r²SCAN, against HSE06's band edges gives interstitial O in InGa2AlO6 (space group C2/c) a donor ionization energy of 3.08 eV, an EA − EV of 2.85 eV and a deepest defect level measured from the nearest band edge of 0.99 eV.
r²SCAN gives La3Ga4(4-3-11) surface (space group R-3) a surface energy σ of 0.87 J/m^2.
r²SCAN+rVV10 gives the (100) surface of Sr2CaWO6 (space group I4/m) (remark: about 0.5 eV less on a face of like energy; the crystal distorts in a learned potential) a semilocal ionization energy of 6.51 eV and an electron affinity (semilocal DFT) of 3.01 eV.
r²SCAN gives MgIn2GeN4 (space group I-42m) a hydrogenic donor binding energy of 18.4 meV, an aB* of a hydrogen-like donor of 36.6 Å and a total (electronic + ionic) dielectric constant ε0 for screening of a point charge of 10.7.